## Al3InAs4 (space group P-43m)
r²SCAN results
remark: signs depend on the cell's orientation
Pockels coefficient (r41): -1.44 pm/V

## MnCrF4 (space group P21/c)
HSE06 results
electronic permittivity: 2.34
refractive index: 1.53
birefringence: 0.019
reflectance below the gap: 0.044
electronic polarisability: 5.78 Å³ per formula unit

## Zn2SeS (space group R3m)
r²SCAN results
percent change of axes for 1 percent of volume (a): 0.34
percent change of axes for 1 percent of volume (c): 0.33

## InZnON (space group Pmc2_1), at 300 kelvin
r²SCAN results
frequency below which heat is carried in 100 nm grains (50%): 82 cm-1
frequency below which heat is carried in 100 nm grains (90%): 162 cm-1